Calculated properties

HSE06 + transition-state theory with a kT/h prefactor run on an O vacancy near the interface of Si4O5N2 on Si(001), 1.9 Å into the amorphous Si4O5N2 from interface 1, total charge 0, reaction: Si-Si + H2 → Si-H + H-Si (remark: one path at one site in one model; not checked against measurements) finished: log10 kf (kf in s⁻¹, ZPE-corrected) at 125 °C = -10.0, log10 kf (kf in s⁻¹, ZPE-corrected) at 400 °C = -0.4, base-10 logarithm of the reverse rate constant (s⁻¹) including zero-point energy at 125 °C = -13.1, base-10 logarithm of the reverse rate constant (s⁻¹) including zero-point energy at 400 °C = -2.2
HISS + transition-state theory with a kT/h prefactor run on a-Al₂O₃/a-InGaZnO₄ interface with a nearby oxygen vacancy, 1.5 Å into the amorphous InGaZnO4 from interface 1, total charge +1, reaction: H in the O vacancy → the vacancy + H on a nearby anion (remark: one path at one site in one model; not checked against measurements) finished: log10 kf (kf in s⁻¹, ZPE-corrected) at 125 °C = -6.2, log10 kf (kf in s⁻¹, ZPE-corrected) at 400 °C = 1.8, base-10 logarithm of the reverse rate constant (s⁻¹) including zero-point energy at 125 °C = -0.4, base-10 logarithm of the reverse rate constant (s⁻¹) including zero-point energy at 400 °C = 5.3
HISS + transition-state theory with a kT/h prefactor run on regular Si-O bond near the interface of SiO2 on Si0.75Ge0.25(001) strained to Si, 0.6 Å into the Si0.75Ge0.25 from interface 1, total charge 0, reaction: Si-O + H2O → Si-OH + H-O (remark: one path at one site in one model; not checked against measurements) finished: log10 kf (kf in s⁻¹, ZPE-corrected) at 125 °C = -6.9, log10 kf (kf in s⁻¹, ZPE-corrected) at 400 °C = 1.4
HSE06 + transition-state theory with a kT/h prefactor run on a Si dangling bond (backed by one Ge, one O and one Si) near the interface of HfO2/SiO2 on Si0.75Ge0.25(001) strained to Si, 0.6 Å into the Si0.75Ge0.25 from interface 1, the upper (001) face of Si0.75Ge0.25 against SiO2, total charge 0, reaction: Si-H + H2O → Si-OH + H2 (remark: one path at one site in one model; the molecule starts bonded to another atom; not checked against measurements) finished: log10 kf (kf in s⁻¹, ZPE-corrected) at 125 °C = -29.9, log10 kf (kf in s⁻¹, ZPE-corrected) at 400 °C = -12.2